- the gas-phase dissociative electron attachment e⁻ + Te(vinyl) → Te + C2H3⁻: ωB97M-V//ωB97X-D3(BJ) (remark: not checked against measurements) thermochemical threshold at 0 K 1.96 eV
- ZrHfO4 in Pc, #7, Ga substituting for Hf (Ga_Hf), μ_tot(q = -2) = 1 μB, μ_tot(q = -3) = 0 μB: DFT (r2SCAN) (remark: one charge is never the lowest (negative U); the same atoms are lower as another defect; such values missed their lab check) ΔE_rel at q = -2, initial geometry q = -3 1.53 eV, SHR in charge state -2, from the geometry of charge state -3 62, effective phonon energy at charge -2, -2/-3 configuration coordinate 21 meV, effective phonon energy at charge -3, -2/-3 configuration coordinate 19 meV
- Si0.5Ge0.5(100)-(2×1), with one H on each dimer atom, etch step (*Si)2(*SiH)GeH + H2O(g) → (*Si)2GeH(OH) + *SiH2 (H2O breaking the Ge-Si dimer bond), at a site where one Ge atom starts bonded to H at 1.54, Si at 2.40, Si at 2.41, Si at 2.44 Å, 1.22 nm² cell: r2SCAN+rVV10 (remark: one random arrangement of the alloy) Ge-O distance of the newly formed bond in the product 1.80 Å, Si-H distance of the newly formed bond in the product 1.48 Å
- perovskite-type SrTiO3 in which lanthanum replaces 1 of the strontium atoms and aluminum replaces 1 of the titanium atoms in 4 formula units, film orientation: (001), biaxial strain: -3%, space group: P2, configuration: lowest in energy found: HSE06 on r2SCAN+rVV10 geometries (remark: not checked against measurements; for one orientation of the dopants) calculated band gap Eg 3.62 eV